First-principles data

compound, symmetry, system, method, remark, result, expt.
(1 0 0)-oriented ZnNaP surface, P4/nmm, t_film = 12.0 Å, PBE+D3, -, surface energy 0.92 J/m2, -
SnSb₂Te₄, R3̄m, "atomically thin sheet, number of layers: 2", HSEsol, -, computed band gap 0.52 eV, -
ordered Sn₀.₂₅Si₀.₇₅, Fmm2, -, DFT (r2SCAN), -, bulk modulus 72 GPa, -
1H-CaAlSi, P-6m2, -, PET-MAD-S 1.6 (machine-learned potential), -, volume 22.3 Å³/atom, -
In₃Mg, Pm3̄m, -, DFT (PBE), -, lattice constant a 4.662 Å; density 6.045 g/cm³; mean distance to the nearest neighbour 3.296 Å; shortest distance between two atoms 3.296 Å, a = 4.6 Å (L1_2 (AuCu3 type))
ordered MgSi₀.₇₅Ge₀.₂₅N₂, P1, -, SevenNet-l3i5+D3(BJ) (machine-learned potential), -, bulk modulus 172 GPa, -
MoTaS₂Se₂, Cm, -, PBE+D3(BJ), -, lattice constant a 12.23 Å; lattice constant b 3.299 Å; lattice constant c 5.705 Å; density 7.249 g/cm³; mean distance to the nearest neighbour 2.463 Å; β of the conventional cell 96.68 °, -
carborundum (SiC), P6₃/mmc, "(101̄0) surface, t_film = 7.5 Å", PBE+D3(BJ), -, density of states within about 0.2 eV of the Fermi level 0.443 states/eV per atom, -
(101̄0)-oriented wurtzite boron monophosphide surface, P6₃mc, t_film = 11.0 Å, DFT (PBEsol), -, ionization potential 4.99 eV, -
ordered Al₀.₈₇₅Ga₀.₁₂₅Te₀.₅Se₀.₅, R3m, -, DFT (LDA), doubtful: it includes the strain energy of another functional's geometry, energy of mixing from Al2TeSe and Ga2TeSe in the R3m structure 3.714 meV/atom, -
Al₃Ni₃Zr₂Hf, Amm2, -, PET-OMat-S (machine-learned potential), -, shear modulus (Hill average) 58.59 GPa; Young's modulus (Hill average) 153.2 GPa; highest zone-centre vibration of the computed cell 328.5 cm⁻¹; energy of mixing from ZrNiAl and HfNiAl in the P-62m structure 0.096 meV/atom, -
ordered SnZr₀.₅Ti₀.₅O₃, P4mm, -, LDA+U, doubtful: it relaxed to a cell whose proportions differ from the given one's by over 8%, volume 13.2 Å³/atom, -